Compound; Space group; System; Method; Remark; Result
CHf3N5Zr3; Pmm2; neutral vacancy on the N sublattice (VN) (site 4 of 5), 24-atom cell, chemical potentials of the pure elements; PBEsol; -; formation energy 3.51 eV
Y6Al2C; Fm-3m; (111) surface, 22.1 Å film; N12; -; density of states within about 0.2 eV of the Fermi energy 0.723 states/eV per atom
PtBi2Se; R-3m; -; HISS; -; computed Eg 0.00 eV
Al4Co3; R-3m; (0001) surface plane, 12.8 Å thick film; r2SCAN; -; density of states within about 0.2 eV of the Fermi energy 0.678 states/eV per atom
AlMnPtTi; F-43m; (110) surface plane, 4.2 Å thick film; r2SCAN; doubtful; magnetic moment per atom 0.62 μ_B/atom
AgCu; R-3m; (11-20) surface plane, 4.1 Å thick film; vdW-DF-cx; -; electron work function 4.24 eV
MnFeAu4Zn2; P4/mmm; -; MS2; -; magnetic moment per atom 0.88 μ_B/atom
AgNiPt4; P4/mmm; -; HSE06; -; "density of states within about 0.2 eV of the Fermi energy 0.430 states/eV per atom; spin polarization ratio near the Fermi energy -24.69 %; max. atomic spin moment ms 1.292 μB"
Ca2Cl11Ge2INa4; P1; near pair; r2SCAN; -; E_int of the pair (< 0 for attraction) -0.002 eV
Al4C5Zr2; R-3m; substitutional Cl on the C site (ClC) (next to 3 Al and 3 Zr), 1 out of 20; PET-MAD-S 1.6 (machine-learned potential); -; ΔE_sub -0.16 eV
Mg2Rh2Si; P4/mbm; (100) surface plane, 12.1 Å thick film; HSE06; -; density of states within about 0.2 eV of the Fermi energy 0.438 states/eV per atom
GePtTa; Pnma; -; HSE06; -; ΔEf -0.57 eV/atom
α-V2O5; Pmmn; Mn substituting for V, 25% Mn; r2SCAN; doubtful; c 4.448 Å
AcCuO6Te; P312; (11-20) surface plane, 7.8 Å thick film; r2SCAN; -; max. atomic spin moment ms 0.670 μB
Rh3Ru; Pm-3m; neutral vacancy on the Rh sublattice (VRh), in the rhodium-rich limit, using a cell of 32 atoms; MS-PBEl; doubtful: it includes the strain energy of another functional's geometry; formation energy 2.45 eV
AlNb6Pt; Pm-3; substitutional Si on the Al site (SiAl), 1 out of 4; LDA; doubtful: it includes the strain energy of another functional's geometry; ΔE_sub -0.69 eV
GaIr2Ni; Fm-3m; -; OFR2; -; "density of states within about 0.4 eV of the Fermi energy 0.824 states/eV per atom; spin polarization ratio near the Fermi energy -32.43 %; max. atomic spin moment ms 0.923 μB"
AgBiF4; I41md; -; HSE06; doubtful; reciprocal of the direction-averaged inverse hole effective mass 2.036 m_e
AsGaInN; R3m; -; PBEsol; -; V/N 18.9 Å3/atom
TiZn5Zr4; P4/mmm; (110) surface plane, 9.2 Å thick film; r2SCAN; -; "average nearest-neighbor distance 2.802 Å; slab thickness between the outermost nuclei 7.102 Å; shortest interatomic distance d_min 2.642 Å"
GeNb5; Cmmm; -; PBEsol; -; B0 183 GPa
C2K2MgO6; R-3m; substitutional Na on the Mg site (NaMg), 1 out of 4; PET-OMat-S (machine-learned potential); -; ΔE_sub 2.38 eV
NiSi2TiV2; R-3m; (11-20) surface plane, 7.4 Å thick film; PBEsol; -; surface energy γ 1.49 J/m^2
Zr2NiP2; P63/mmc; (11-20) surface, 3.7 Å film; PBEsol; -; surface energy γ 2.06 J/m^2